| Crystal | Symmetry | Theory | Remark | Result |
|---|---|---|---|---|
| triclinic Li2FeV(P2O7)2 | P1, No. 1 | hybrid DFT (HSE06) | - | computed minimum vertical gap between the valence and conduction bands 2.62 eV |
| C12H16F4O4 | P-1 | hybrid DFT (HSE06) | - | computed minimum vertical gap between the valence and conduction bands 6.85 eV; computed fundamental gap including spin–orbit effects 6.79 eV |
| rhombohedral KNa2SbBr6 | R3, No. 146 | r2SCAN+rVV10 | - | computed minimum vertical gap between the valence and conduction bands 3.52 eV; computed fundamental gap including spin–orbit effects 3.19 eV |
| tetragonal Ba2AtBr3 | P-4m2, No. 115 | hybrid DFT (HSE06) | - | computed minimum vertical gap between the valence and conduction bands 4.82 eV; computed fundamental gap including spin–orbit effects 4.09 eV; computed min. direct gap (incl. SOC) 4.18 eV |
| ErIBr2 | C2/m | hybrid DFT (HSE06) | 4f levels left out | computed minimum vertical gap between the valence and conduction bands 4.50 eV; computed fundamental gap including spin–orbit effects 3.99 eV; computed min. direct gap (incl. SOC) 4.37 eV |
| tetragonal Cs2AgBr7 | I4/mmm, No. 139 | hybrid DFT (HSE06) | - | computed minimum vertical gap between the valence and conduction bands 0.50 eV; computed fundamental gap including spin–orbit effects 0.35 eV; computed min. direct gap (incl. SOC) 0.38 eV |
| monoclinic C5H7N3O3 | P2_1/c, No. 14 | r2SCAN+rVV10 | - | computed minimum vertical gap between the valence and conduction bands 2.36 eV |
| monoclinic Tl3PuCl6 | P2_1/c, No. 14 | r2SCAN+U | - | computed minimum vertical gap between the valence and conduction bands 2.04 eV; computed fundamental gap including spin–orbit effects 1.80 eV |
| C12H8Cl2N2O4S | P-1 | hybrid DFT (HSE06) | - | computed minimum vertical gap between the valence and conduction bands 3.21 eV; computed fundamental gap including spin–orbit effects 3.18 eV |
| C10H8O5 | P-1 | hybrid DFT (HSE06) | - | computed minimum vertical gap between the valence and conduction bands 4.00 eV; computed fundamental gap including spin–orbit effects 4.00 eV |
| monoclinic Cs2RbTbCl6 | P2_1/c, No. 14 | hybrid DFT (HSE06) | 4f levels left out | computed minimum vertical gap between the valence and conduction bands 6.86 eV |
| cubic CoAl2S4 | Fd-3m, No. 227 | hybrid DFT (HSE06) | - | computed minimum vertical gap between the valence and conduction bands 2.65 eV |
| monoclinic Cs2GeTe3 | C2/m, No. 12 | r2SCAN+rVV10 | - | computed minimum vertical gap between the valence and conduction bands 1.07 eV; computed fundamental gap including spin–orbit effects 0.89 eV |
| monoclinic NH4CN7 | P2_1, No. 4 | hybrid DFT (HSE06) | - | computed minimum vertical gap between the valence and conduction bands 4.77 eV; computed fundamental gap including spin–orbit effects 4.75 eV |
| tetragonal Nb2Co2GaBi | I-42d, No. 122 | DFT (r2SCAN) | - | computed minimum vertical gap between the valence and conduction bands 1.10 eV; computed fundamental gap including spin–orbit effects 1.05 eV |
| tetragonal AcBiOS2 | P4/nmm, No. 129 | hybrid DFT (HSE06) | - | computed minimum vertical gap between the valence and conduction bands 1.33 eV; computed fundamental gap including spin–orbit effects 0.77 eV; computed min. direct gap (incl. SOC) 0.77 eV |
| monoclinic C7H5Cl2O2Re | P2_1/m, No. 11 | hybrid DFT (HSE06) | - | computed minimum vertical gap between the valence and conduction bands 3.09 eV; computed fundamental gap including spin–orbit effects 2.85 eV; computed min. direct gap (incl. SOC) 3.09 eV |
| triclinic K2Cd(SeO4)2·2H2O | P-1, No. 2 | hybrid DFT (HSE06) | - | computed minimum vertical gap between the valence and conduction bands 5.33 eV; computed fundamental gap including spin–orbit effects 5.22 eV |
| monoclinic Tl3PmAc2Se6 | C2/m, No. 12 | hybrid DFT (HSE06) | 4f levels left out | computed minimum vertical gap between the valence and conduction bands 2.36 eV; computed fundamental gap including spin–orbit effects 2.11 eV; computed min. direct gap (incl. SOC) 2.22 eV |
| orthorhombic CoI2F2 | Cmmm, No. 65 | hybrid DFT (HSE06) | - | computed minimum vertical gap between the valence and conduction bands 0.17 eV |
| monoclinic SrRuF6 | C2, No. 5 | hybrid DFT (HSE06) | - | computed minimum vertical gap between the valence and conduction bands 2.62 eV |
| monoclinic Cs3Pm2AcTe6 | C2/m, No. 12 | hybrid DFT (HSE06) | 4f levels left out | computed minimum vertical gap between the valence and conduction bands 2.54 eV; computed fundamental gap including spin–orbit effects 1.81 eV; computed min. direct gap (incl. SOC) 2.40 eV |
| cubic Cs2WBr6 | Fm-3m, No. 225 | hybrid DFT (HSE06) | - | computed minimum vertical gap between the valence and conduction bands 1.36 eV |
| rhombohedral RbSmTe2 | R-3m, No. 166 | hybrid DFT (HSE06) | 4f levels left out | computed minimum vertical gap between the valence and conduction bands 2.77 eV; computed fundamental gap including spin–orbit effects 1.60 eV; computed min. direct gap (incl. SOC) 2.55 eV |
| orthorhombic LiAcHf2N4 | Cmcm, No. 63 | hybrid DFT (HSE06) | - | computed minimum vertical gap between the valence and conduction bands 1.22 eV; computed fundamental gap including spin–orbit effects 0.89 eV; computed min. direct gap (incl. SOC) 1.22 eV |
| C6H6B2O4F2 | P-1 | hybrid DFT (HSE06) | - | computed minimum vertical gap between the valence and conduction bands 3.84 eV; computed fundamental gap including spin–orbit effects 3.84 eV |
| hexagonal CaSeO4 | P6_422, No. 181 | hybrid DFT (HSE06) | - | computed minimum vertical gap between the valence and conduction bands 5.99 eV; computed fundamental gap including spin–orbit effects 5.99 eV |
| trigonal CaHfBr6 | P-31m, No. 162 | hybrid DFT (HSE06) | - | computed minimum vertical gap between the valence and conduction bands 3.75 eV; computed fundamental gap including spin–orbit effects 3.62 eV; computed min. direct gap (incl. SOC) 3.71 eV |
| orthorhombic UZr2F11 | Ibam, No. 72 | hybrid DFT (HSE06) | - | computed minimum vertical gap between the valence and conduction bands 2.04 eV |
| tetragonal K2MnGeTe4 | I-42m, No. 121 | hybrid DFT (HSE06) | - | computed minimum vertical gap between the valence and conduction bands 1.42 eV; computed fundamental gap including spin–orbit effects 1.09 eV |
| CsTlCuCl6 | C2 | r2SCAN+rVV10 | - | computed minimum vertical gap between the valence and conduction bands 1.40 eV; computed fundamental gap including spin–orbit effects 1.24 eV |
| HP-RbB3O5 | - | DFT (r2SCAN) | - | computed minimum vertical gap between the valence and conduction bands 6.52 eV |